Calculations on RhAl in Pm-3m with PBEsol on rescaled r2SCAN geometries (remark: not checked against measurements) yield an area-normalized bulk ballistic conductance G_bal/A along [010] at room temperature of 0.482 ×10¹⁵ S/m².

Calculations on W in Im-3m with RPBE on rescaled r2SCAN geometries (remark: not checked against measurements) yield an area-normalized bulk ballistic conductance G_bal/A along [100] at room temperature of 0.901 ×10¹⁵ S/m².

With PBEsol on rescaled r2SCAN geometries, we obtain for Rh in Fm-3m (remark: not checked against measurements) an area-normalized bulk ballistic conductance G_bal/A along [10-1] at room temperature of 2.33 ×10¹⁵ S/m².

Calculations on ZrN in Fm-3m with r2SCAN meta-GGA (remark: not checked against measurements) yield an area-normalized bulk ballistic conductance G_bal/A along [111] at room temperature of 1.16 ×10¹⁵ S/m².

With RPBE on rescaled r2SCAN geometries, we obtain for NbP in I41md (remark: not checked against measurements) an area-normalized bulk ballistic conductance G_bal/A along [001] at room temperature of 0.0263 ×10¹⁵ S/m².

Calculations on MoP in P-6m2 with RPBE on rescaled r2SCAN geometries (remark: not checked against measurements) yield an area-normalized bulk ballistic conductance G_bal/A along [0001] at room temperature of 0.737 ×10¹⁵ S/m².

Calculations on NiAl in Pm-3m with r2SCAN meta-GGA (remark: not checked against measurements) yield an area-normalized bulk ballistic conductance G_bal/A along [1-10] at room temperature of 1.03 ×10¹⁵ S/m².

With PBEsol on rescaled r2SCAN geometries, we obtain for Cu in Fm-3m (remark: not checked against measurements) an area-normalized bulk ballistic conductance G_bal/A along [011] at room temperature of 1.18 ×10¹⁵ S/m².

With DFT (PBEsol), we obtain for Co in P63/mmc (remark: not checked against measurements) an area-normalized bulk ballistic conductance G_bal/A along [0001] at room temperature of 1.39 ×10¹⁵ S/m².

Calculations on IrAl in Pm-3m with RPBE on rescaled r2SCAN geometries (remark: not checked against measurements) yield an area-normalized bulk ballistic conductance G_bal/A along [001] at room temperature of 0.345 ×10¹⁵ S/m².

With r2SCAN meta-GGA, we obtain for Ag in Fm-3m (remark: not checked against measurements) an area-normalized bulk ballistic conductance G_bal/A along [10-1] at room temperature of 0.907 ×10¹⁵ S/m².

With r2SCAN meta-GGA, we obtain for Mo3Si in Pm-3n (remark: not checked against measurements) an area-normalized bulk ballistic conductance G_bal/A along [1-10] at room temperature of 0.781 ×10¹⁵ S/m².

Calculations on TaAs in I41md with r2SCAN meta-GGA (remark: not checked against measurements) yield an area-normalized bulk ballistic conductance G_bal/A along [11-1] at room temperature of 0.0246 ×10¹⁵ S/m².